Simulation summary

amorphous Ge48Te32Se20 by r2SCAN with HSE06's shift (remark: a learned potential made the glass) → refractive index at 1550 nm 4.297
amorphous As37Sb29Se28S6 by r2SCAN+rVV10 (remark: a learned potential made the glass) → density 5.091 g/cm³, Young's modulus 23.0 GPa, mean coordination 2.75, mean bond length 2.588 Å, formation energy -0.0254 eV/atom
amorphous Sb14Ge11Te50S25 by r2SCAN with HSE06's shift (remark: a learned potential made the glass; this method failed a lab check: Tauc gap, between like materials) → calculated Tauc gap 0.814 eV
amorphous 73.4SiO2-18.3Na2O-8.3TiO2 (mol%) by r2SCAN with HSE06's shift (remark: a learned potential made the glass) → calculated Tauc gap 4.75 eV, refractive index at 633 nm 1.541